1. Ga2Y4N [I4/mmm, No. 139]: r2SCAN Vzz at the Ga nucleus 0.16 ×10²¹ V/m², asymmetry parameter η of the Ga EFG tensor 0.00, absolute value of the nuclear quadrupole coupling constant of gallium 0.679 MHz, highest zero-field quadrupole resonance frequency of the Ga nuclei 0.339 MHz, Vzz at the N nucleus 3.75 ×10²¹ V/m², asymmetry parameter η of the N EFG tensor 0.00